DFT results

r2SCAN meta-GGA run on HfCoGe2 (Pbam) finished: magnetic moment = 0.00 μB/atom
r²SCANh run on RbAg3Te2 (C2/m) finished: magnetic moment = 0.00 μB/atom
r²SCAN+rVV10 run on Ag8Hg3PdGe4Te8S8 (C2) finished: magnetic moment = 0.00 μB/atom
r²SCAN+rVV10 run on Cd3ClF5 (P2/m) finished: magnetic moment = 0.00 μB/atom
r²SCAN+rVV10 run on Tl2CdSnS4 (I-42m) finished: magnetic moment = 0.00 μB/atom
DFT (PBEsol) run on Ba2NiScPO3 (P4/nmm) finished: magnetic moment = 0.00 μB/atom
r2SCAN meta-GGA run on Ag2S2O7 (P-1) finished: magnetic moment = 0.00 μB/atom
r2SCAN meta-GGA run on La3NiPt (P21/m) finished: magnetic moment = 0.00 μB/atom
r2SCAN meta-GGA run on Ni2PtB (Pnma) finished: magnetic moment = 0.00 μB/atom
r²SCAN+rVV10 run on Li3Hg3Sn (R3m) finished: magnetic moment = 0.00 μB/atom
r²SCAN+rVV10 run on NaSn2S3 (Immm) finished: magnetic moment = 0.00 μB/atom
HSE06+D3 run on Ge2Sb2Se5 (P-3m1) finished: magnetic moment = 0.00 μB/atom
HSE06 hybrid DFT run on ordered Mg0.8Zn0.2Se (Cmc2_1) finished: magnetic moment = 0.00 μB/atom
r2SCAN meta-GGA run on Pb16Ti15TcO48 (I4mm) finished: magnetic moment = 0.00 μB/atom
r2SCAN meta-GGA run on In12RuV3O28 (Cm) finished: magnetic moment = 0.00 μB/atom
DFT (PBEsol) run on YNi2Ga5 (Immm) finished: magnetic moment = 0.00 μB/atom